Calculated properties

w-boron nitride(11-20) (P6<sub>3</sub>mc), 7.6 Å thick film by PBE (remark: doubtful: it includes the strain energy of another functional's geometry) => specific surface energy 2.19 J m⁻²
L11 NiCu (R-3m), (11-20) surface, 6.3 Å film by PET-OMat-S (machine-learned potential) => specific surface energy 2.13 J m⁻²
TaMoN<sub>2</sub>(10-10) (P-3m1), 5.0 Å thick film by vdW-DF (remark: doubtful: it includes the strain energy of another functional's geometry) => specific surface energy 1.90 J m⁻²
PbSi<sub>2</sub>C<sub>3</sub>(1 0 0) (Imm2), 8.2 Å thick film by PBE+D3 (remark: doubtful: it includes the strain energy of another functional's geometry) => specific surface energy 2.25 J m⁻²
wurtzite magnesium sulfide(10-10), 3.5 Å thick film by MACE-MPA-0 (machine-learned potential) => specific surface energy 0.43 J m⁻²
TaAsP(1 1 0) (C2/m), 12.3 Å thick film by PBE => specific surface energy 1.37 J m⁻²
barium pernitride (BaN<sub>2</sub>) (C2/c), (0 1 0) face, 6.5 Å thick film by PET-OMAD-S (machine-learned potential) => specific surface energy 0.56 J m⁻²
magnesium silicon arsenide (MgSiAs<sub>2</sub>) (P3m1), (11-20) face, 10.1 Å thick film by PBEsol+D3(BJ) (remark: doubtful: it includes the strain energy of another functional's geometry) => specific surface energy 0.58 J m⁻²
Al<sub>3</sub>Ag(1 1 1) (Pm-3m), 4.7 Å thick film by PBE+D3 (remark: doubtful: it includes the strain energy of another functional's geometry) => specific surface energy 0.98 J m⁻²
ordered Ba<sub>0.5</sub>Sr<sub>0.5</sub>Mg(0 1 0) (Cm), 6.1 Å thick film by PET-MAD-S 1.6 (machine-learned potential) => specific surface energy 0.43 J m⁻²
ordered In<sub>0.5</sub>Ga<sub>0.5</sub>P<sub>0.5</sub>As<sub>0.5</sub>(11-20) (P3m1), 4.1 Å thick film by PBEsol => specific surface energy 0.45 J m⁻²
delta′-LiAl3 (Pm-3m), (311) surface, 12.1 Å film by PET-OMat-S (machine-learned potential) => specific surface energy 0.89 J m⁻²